{"formula": "Mo(NH₂)F* + H* → Mo(NH₂)* + HF* on the Mo/N-terminated β-Mo₂N(001) surface", "xc": "harmonic transition-state theory on optB88-vdW//rev-vdW-DF2", "remark": "the same calculation in rev-vdW-DF2 missed its lab check on barriers; the saddle is only one stage's, and another may be higher; DFT didn't follow the whole path", "common logarithm of the rate constant of the forward reaction in s⁻¹ per site, at 200 °C and unit coverages": -11.9, "common logarithm of the rate constant of the forward reaction in s⁻¹ per site, at 300 °C and unit coverages": -7.3, "common logarithm of the rate constant of the forward reaction in s⁻¹ per site, at 400 °C and unit coverages": -4.1, "log10(k_rev/s⁻¹) at 300 °C, per site at unit coverages": 12.3}
{"formula": "thermal ALD of Mo on Mo(110) using MoBr₄ and B₂H₆", "case": "doses: 10 Pa for 2 s then 100 Pa for 10 s, with 5 s purges", "xc": "a mean-field microkinetic model on r2SCAN+rVV10//rev-vdW-DF2 (worse than guessing on published processes)", "remark": "this model missed its lab check; no growth of Mo, with solid MoB2 favoured; that may be false, as this functional puts deposition too far uphill; not yet steady", "net Mo GPC at 200 °C [atoms/nm²]": 0.021}
{"formula": "Hf(NEtMe)4 adsorbed on fluorinated wurtzite ZnO(10-10), with 11.9 F per nm²", "case": "molecular adsorbate, areal density 0.50 nm⁻²", "xc": "rev-vdW-DF2//r2SCAN+rVV10", "remark": "not checked against measurements; the surface is metastable, as it has a lower form; a bond of the surface opens", "adsorption energy, negative when adsorption is favourable [eV]": -2.45}
{"formula": "cubic Y₂O₃", "case": "Y-site Be, site 8a, first coordination shell 6 × O, average site–O distance 2.28 Å", "xc": "r2SCAN", "remark": "this charge state isn't settled", "closest beryllium–oxygen distance, charge state +3 [angstrom]": 1.65, "Δr(Be) from the lattice site, q = +3 [angstrom]": 0.92, "closest beryllium–oxygen distance, charge state +2 [angstrom]": 1.67, "Δr(Be) from the lattice site, q = +2 [angstrom]": 0.83, "closest beryllium–oxygen distance, charge state 0 [angstrom]": 1.60, "Δr(Be) from the lattice site, q = 0 [angstrom]": 1.07}
{"formula": "amorphous In-Ga-Zn oxide (In:Ga:Zn = 2:1:1)", "case": "In atom (bonded to 5 O; 3.15 Å from the defect) at interstitial H (charge -1; as H on metal; nearest metals Ga at 1.5 Å, In at 2.3 Å, In at 2.9 Å, In at 3.1 Å and In at 3.3 Å)", "xc": "LAK on r2SCAN geometries", "remark": "such values missed their lab check, which had only other elements; a learned potential made the glass; usually not the lowest form at this charge; includes a lasting rearrangement of the glass", "¹¹⁵In NQCC (C_Q) [MHz]": -356}
{"formula": "electron-induced heterolytic cleavage BiBr₂ → BiBr⁺ + Br⁻ in the gas phase", "xc": "CCSD(T)//ωB97X-D3(BJ)", "remark": "not checked against measurements", "thermodynamic threshold (T = 0 K) [eV]": 6.92}
{"formula": "Ca/Ge co-substituted wurtzite GaN with cation-site fractions of 25% Ca and 25% Ge", "case": "zero pressure, one Ga₂₄Ca₁₂Ge₁₂N₄₈ SQS", "xc": "PBEsol", "remark": "not checked against measurements", "a [angstrom]": 3.326, "cell length c [angstrom]": 5.285}
{"formula": "gaseous TaEtCl2", "case": "name: dichloro(ethyl)tantalum", "xc": "B2GP-PLYP-D3(BJ)//ωB97X-D3(BJ)", "remark": "not checked against measurements; a ground state's spin is unsure", "vertical ionisation energy (VIE) [eV]": 7.27, "adiabatic ionization energy (rearranged cation) [eV]": 6.57, "vertical electron affinity [eV]": 1.00, "adiabatic electron affinity Eea [eV]": 1.08, "VDE (anion) [eV]": 1.26}
{"formula": "added Al atom in a-Ir₄₅Ta₅₅", "case": "relaxed from the largest voids, site-averaged", "xc": "r2SCAN", "remark": "a learned potential made the glass", "Al Bader charge in the transition state for the lowest-barrier migration hop [e]": 1.58, "VB(Al) at the TS of the lowest-Ea hop [Å3]": 7.1, "local moment on the Al atom at the top of the lowest migration barrier [μ_B]": 0.0, "first-neighbor distance of Al at the saddle of the hop with the lowest activation energy [angstrom]": 2.37}
{"formula": "wurtzite-structure (B4) CoO(0001) with 5.7 bridging OH per nm², standing in for the native oxide of cobalt", "case": "reaction [C2H3O2]* + Ru(tmm)(CO)3 → [C2H3O2]Ru(tmm)(CO)2* + CO (Ru(tmm)(CO)3 = tricarbonyl(trimethylenemethane)ruthenium) at a full inhibitor layer of acetic acid (bound by AcOH + OH* → C2H3O2* + H2O; 5.7 per nm²), surface cell area 1.40 nm², p = 10 Pa", "xc": "transition-state theory on HSE06-D3(BJ)//r2SCAN+rVV10", "remark": "not checked against measurements; an unconfirmed saddle; with estimated vibrations", "log10 of the site-normalised net rate (s⁻¹) at 150 °C, parallel reactions not considered": -23.1, "log10 of the site-normalised net rate (s⁻¹) at 250 °C, parallel reactions not considered": -18.9, "log10 of the site-normalised net rate (s⁻¹) at 350 °C, parallel reactions not considered": -15.9}
{"formula": "the aqueous cleavage of the Si-H bond of Si(OSiH3)3-H (a cluster model of silicon's native oxide) by NH2O⁻", "case": "3 further explicit waters, etchant at 1 mol/L, associative path", "xc": "ωB97M-V/SMD//B3LYP-D4", "remark": "this method missed its lab check", "electronic energy of the exit-channel complex relative to the separated-reactant asymptote [kJ mol⁻¹]": -150.4}
{"formula": "6-layer stack of InSe in AbbA BccB CaaC AbbA BccB CaaC stacking", "case": "sites labeled bottom to top, uppercase for anions and lowercase for cations", "xc": "optB86b-vdW", "remark": "not checked against measurements", "electrostatic potential offset of layer 2 relative to layer 1 (averaged over each layer's atoms, layers labelled from the bottom) [mV]": 12.9, "electrostatic potential offset of layer 3 relative to layer 2 (averaged over each layer's atoms, layers labelled from the bottom) [mV]": -2.4, "electrostatic potential offset of layer 4 relative to layer 3 (averaged over each layer's atoms, layers labelled from the bottom) [mV]": -5.3, "electrostatic potential offset of layer 5 relative to layer 4 (averaged over each layer's atoms, layers labelled from the bottom) [mV]": -9.2, "electrostatic potential offset of layer 6 relative to layer 5 (averaged over each layer's atoms, layers labelled from the bottom) [mV]": -28.0}
{"formula": "monoclinic HfO2", "sg": "P21/c", "case": "interstitial O, charge -2, C1 symmetry, atom: the defect's O, with 3 Hf and 4 O as neighbours", "xc": "HSE06 at r2SCAN's lattice", "Einstein frequency along the stiffest axis (all other atoms fixed) [cm^-1]": 625}
{"formula": "cubic ZnS (zinc sulfide)", "sg": "F4̄3m, #216", "case": "CTB on (111), rotational twin, εxx = εyy = +2% (x, y in the twin plane)", "xc": "r2SCAN", "remark": "not checked against measurements", "fault energy per unit area [mJ/m²]": 7.8}
{"formula": "H interstitial near the nitrided SiO₂/4H-SiC interface on the polar (0001) and (000-1) faces", "case": "4.9 Å into the 4H-SiC from interface 1, the Si face, (0001), of 4H-SiC against nitrided SiO2, bonded to 1 C + 1 Si at charge +1, bonded to 2 Si at charge -1, Fermi level at the VBM of 4H-SiC, against H2 molecules", "xc": "HSE06", "remark": "one site in one model; not checked against measurements", "ΔHf (q = +1) [eV]": 0.20, "ΔHf (q = 0) [eV]": 2.97}
{"formula": "Ta3N5", "sg": "Cmcm", "case": "Cr on Ta's site, on the 8f site with 6 N neighbours at a mean 2.09 Å", "xc": "DD-RSH-CAM", "remark": "a charge may not be stable; this method missed its lab check on levels", "emission FWHM at room temperature for electron capture in charge state -1 [eV]": 0.61}
{"formula": "rutile SnO₂", "case": "Si interstitial defect", "xc": "HSE06", "remark": "this charge state isn't settled", "closest silicon–oxygen distance, charge state +4 [angstrom]": 1.71}
{"formula": "InP (indium phosphide)", "case": "In-site Ga, with 1 × 10²⁰ cm⁻³ of charge-neutral defects", "xc": "r2SCAN + T-matrix and Boltzmann transport", "remark": "this method missed its lab check", "average inverse phonon lifetime due to defects at 0.5 THz [ns⁻¹]": 0.015, "average inverse phonon lifetime due to defects at 1 THz [ns⁻¹]": 0.36, "average inverse phonon lifetime due to defects at 1.5 THz [ns⁻¹]": 3.8, "average inverse phonon lifetime due to defects at 2 THz [ns⁻¹]": 21, "average inverse phonon lifetime due to defects at 3 THz [ns⁻¹]": 71}
{"formula": "an isolated pair of neutral Mo and Te atoms", "case": "lowest electronic state found, relative to the separate atoms", "xc": "scalar-relativistic LDA", "remark": "not checked against measurements", "interaction energy at a separation of 2.4 Å [eV]": -3.726}
{"formula": "CO adsorbate on NH₂/NH-terminated β-Si₃N₄(0001) (6.0 NH₂ nm⁻², 6.0 NH nm⁻²)", "case": "molecular adsorbate, areal density 0.67 nm⁻²", "xc": "RPA+rSE@PBEsol//r2SCAN+rVV10", "remark": "not checked against measurements; at best metastable, as a reacted form is lower in r2SCAN+rVV10", "adsorption energy, negative when adsorption is favourable [eV]": -0.14}
{"formula": "Si–O bond cleavage in the hafnium silicate cluster model Si(OH)₃–OHf(OH)₃ by F⁻ in aqueous solution", "case": "associative attack at 1 molar etchant, with 3 more water molecules included explicitly", "xc": "ωB97M-V/C-PCM//B3LYP-D4", "remark": "this method missed its lab check; the metal has fewer neighbors than in many solids, so may react far more easily than its film; the metal may hold too few waters; forms with a further bridge, which can be much lower, were left out", "maximum Gibbs energy rise from the reactants or any minimum to a later transition state at 25 °C [kJ mol⁻¹]": 72.2, "common logarithm of the transition-state theory (TST) rate per bond per second in 1 molar etchant at 25 °C": 0.1}
{"formula": "polar orthorhombic (Pca21) HfO₂ with Lu on 6.25% of the cation sites and compensating vacancies on 1.56% of the O sites", "case": "(001) film, equibiaxial strain 0%, one SQS realization, cell contents Hf₃₀Lu₂O₆₃", "xc": "r2SCAN+rVV10", "density [g cm⁻³]": 10.437, "effective IR-active phonon frequency [cm^-1]": 308}
{"formula": "Si", "case": "Al–O complex (Al_Si–Oᵢ), charge 0, spin 1/2, about Cs symmetry, nucleus: Si with 4 Si at 2.31 to 2.36 Å, 2.31 Å from the atom with the most spin", "xc": "HSE06", "remark": "this charge is never the stable one; probably depends on the cell's size; sensitive to the k-mesh", "site spin magnetisation (Voronoi-cell integration) [electrons]": 0.041, "l = 0 projected spin population in the atom's PAW sphere [electrons]": 0.001, "l = 1 component of the spin population in the atom's PAW sphere [electrons]": 0.013, "atomic d spin population ρd (PAW sphere) [electrons]": 0.005}
{"formula": "amorphous In-Ga-Zn-O (In:Ga:Zn = 4:1:1)", "case": "In atom (bonded to 6 O and 1 H; to 7 O without the defect; 2.45 Å from the defect) at interstitial H (charge -1; as H on metal; nearest metals In at 1.9 Å, In at 2.2 Å, In at 2.5 Å, In at 2.6 Å and Zn at 3.2 Å)", "xc": "LAK on r2SCAN geometries", "remark": "such values missed their lab check, which had only other elements; a learned potential made the glass; usually not the lowest form at this charge; includes a lasting rearrangement of the glass", "¹¹⁵In NQCC (C_Q) [MHz]": -138}
{"formula": "rutile TiO2 with 1 Zr for Ti in 8 formula units", "case": "(110) film at +2% biaxial strain, space group Cm, the ideal rutile cell's axes a ≤ b", "xc": "PBEsol", "remark": "the same calculation in PBEsol on the r2SCAN+rVV10 structure missed its lab check; for one orientation of the dopants", "ion-clamped dielectric constant in the a direction": 6.42, "ε∞ along b": 6.42, "ε∞ along c": 7.73}
{"formula": "bare TiN(100)", "case": "reaction Mo(NtBu)2(NMe2)2 → Mo(NtBu)2(NMe2)* + NMe2* (Mo(NtBu)2(NMe2)2 = bis(tert-butylimido)bis(dimethylamido)molybdenum) at a full inhibitor layer of pyridine (bound by pyridine → C5H4N* + ½ H2; 4.5 per nm²), less one molecule per cell,, 1.78 nm² cell, gas at 10 Pa", "xc": "transition-state theory on rev-vdW-DF2//r2SCAN+rVV10", "remark": "not checked against measurements; a product has no bond to the surface, and might desorb; from a constrained structure, not a true saddle; with estimated vibrations", "log10(k_−1/s⁻¹) for the reverse step at 250 °C": 10.5}
{"formula": "cubic Au", "sg": "Fm3̄m, #225", "case": "interstitial O (Oᵢ) diffusion, P_H₂O = P_H₂ = 1 bar, hypothetical dilute solution with compound formation suppressed", "xc": "RPBE + harmonic transition-state theory on rescaled r2SCAN geometries and vibrations", "remark": "the same calculation in r2SCAN missed its lab check on diffusivities", "base-10 logarithm of the permeability in atoms per meter per second at 100 °C": -35.7, "base-10 logarithm of the permeability in atoms per meter per second at 400 °C": -10.5, "base-10 logarithm of the permeability in atoms per meter per second at 800 °C": 1.3}
{"formula": "Al-doped Si₃Ge (P-4m2, 0.694% of Si sites substituted, 2.5×10²⁰ cm⁻³)", "case": "ordered alloy, periodic array of neutral dopants, site beside 2 Si and 2 Ge, at the undoped r2SCAN lattice, site symmetry mm2, no spin-orbit coupling", "xc": "LAK on r2SCAN geometries", "remark": "not checked against measurements; another form is close in energy, and other methods may prefer it", "Fermi level position below the valence band maximum of the undoped host at the same hole concentration with a jellium background [eV]": 0.143}
{"formula": "cubic Al₃Sc intermetallic", "sg": "Pm3̄m, #221", "case": "random distribution of Sc on the Al sublattice, 12.0 defects per 100 lattice sites, i.e. 16% of the Al sublattice", "xc": "PBEsol", "density of states at the Fermi level [states/(eV atom)]": 0.64}
{"formula": "gas-phase reaction SbMe2(tBu) → SbMe2 + tBu", "xc": "CCSD(T)//PBE0-D3(BJ)", "bond dissociation enthalpy at 298 K [kJ mol⁻¹]": 222.9}
{"formula": "B(OH)₂-OSi(OH)₃ + H₃PO₄ reaction in water (B–O cleavage, borosilicate glass cluster model)", "case": "explicit solvation by 2 further H2O, 1 mol dm⁻³ etchant, associative mechanism as an alternative to the lowest route found", "xc": "LC-ωPBE-D3(BJ)/SMD//B3LYP-D4", "remark": "this method missed its lab check", "maximum Gibbs energy rise from the reactants or any minimum to a later transition state at 25 °C [kJ mol⁻¹]": 62.2}
{"formula": "quartz (SiO₂)", "sg": "P3₂21, #154", "case": "Hf–H complex (Hf_Si–Hᵢ), defect charge -1, C1 point symmetry", "xc": "r2SCAN", "H–Si bond length at the defect (72-site supercell, single k-point) [angstrom]": 1.744, "total magnetic moment (spin contribution) [μ_B]": 0}